First-principles data

| Compound | Space group | System | Method | Remark | Result |
|---|---|---|---|---|---|
| 2H-MoS₂ | P6₃/mmc, #194 | N(S)–C(S) complex, 2H polytype, at the measured lattice, charge -1, atom: Mo with 1 C at 2.02 Å, 1 N at 2.04 Å and 4 S at 2.38 to 2.39 Å, 2.0 Å from the defect | DFT-r2SCAN | - | Bader charge of Mo (ground state) 1.43 e; change in the Bader charge of Mo (from the perfect crystal) 0.17 e |
| amorphous In-Ga-O with In:Ga = 1:1 | - | Ga atom (bonded to 4 O; 3.50 Å from the defect) at an O vacancy holding one H (charge -1; as H on metal; the missing O was bonded to 1 In and 2 Ga; nearest metals Ga at 1.9 Å, Ga at 2.1 Å, In at 2.2 Å, In at 3.5 Å and Ga at 3.7 Å) | LAK on r2SCAN geometries | such values missed their lab check; a learned potential made the glass; metals trap two of the electrons, and in HSE06 such forms are almost never as stable as charge +1 | quadrupole coupling C_Q of ⁷¹Ga 24.2 MHz |
| gas-phase reaction GaH2(NMe2) → GaH + HNMe2 | - | - | ωB97M(2)//PBE0-D3(BJ) | not checked against measurements | reaction enthalpy at 298 K 122.3 kJ/mol |
| atomic Cl adsorbed on GaN(0001), with H on three in four of the top Ga atoms | - | coverage 0.95 per nm² | r2SCAN+rVV10 | not checked against measurements; a self-trapped state could be lower; the gap nearly closes, so it's sensitive to the cell and method; the slab has an unscreened polarization field; at best metastable, as a reacted form is lower in r2SCAN+rVV10 | adsorption energy (negative if bound) -1.93 eV; adsorption energy (against half a free Cl2 molecule) -0.62 eV |
| bare amorphous InGaZnO4 | - | N atom (bonded to 2 C and Si) of intact adsorbed SiH(NMe2)3, coverage 0.86 per nm² | r2SCAN on r2SCAN+rVV10 geometries | one small patch, and a learned potential made the glass; at best metastable, as a reacted form is lower; a bond of the surface opens | Bader charge of N (ground state) -1.51 e; Bader charge of N (with the core hole, counting its charge) -1.32 e; adsorbate's gain of Bader electrons with the core hole (which overstates the charge transfer) 0.14 |
| reaction SiCl* + H* → HCl* + Si* on Mo/Si-terminated tetragonal MoSi2(110) | - | - | rev-vdW-DF2 | this method missed its lab check; only an estimate, as no saddle converged | activation barrier from the separately adsorbed reactants 1.18 eV |
| gaseous In(OAc)2 | - | name: bis(acetato)indium | ωB97X-D3(BJ) | - | Hirshfeld charge on the In atom 0.57 e; Hirshfeld charge on each acetato ligand -0.28 e; Hirshfeld spin population on the In atom 0.75; Hirshfeld spin population on each acetato ligand 0.12 |
| ordered Hf₀.₅Zr₀.₅O₂ | Pc, #7 | Nᵢ center, polar orthorhombic phase, Hf and Zr in alternate (001) planes, charge +2, spin 1/2, about C1 symmetry, nucleus: O with 1 N at 1.37 Å, 2 Hf at 2.25 to 2.27 Å and 1 Zr at 2.54 Å, 1.37 Å from the atom with the most spin | r2SCAN on HSE06 geometries | in a test radical the isotropic part was over 25% off the all-electron value | isotropic ¹⁷O hyperfine coupling a -25.1 MHz; axial ¹⁷O hyperfine coupling b (A∥ = a + 2b) -20.2 MHz |